Calculated properties

K4CeSm3S8 in R-3m
functional: r2SCAN+rVV10
net magnetic moment excluding Sm 4f moments: 1 μB per formula unit
magnetic polarization J without the 4f moments of samarium: 0.027 T